First-principles data

RPBE run on single Cu adatom on Co(0001) with Zr in a quarter of its top layer (remark: the added element's arrangement is assumed) finished: nearest-neighbour distance to Co at the preferred adsorption site = 2.46 Å, height above the topmost atom of the clean surface at the most stable adsorption site = 1.29 Å, Bader charge at the most stable site = -0.35 e, abs(μ_spin) on the adatom (Hirshfeld, lowest site) = 0.01 μ_B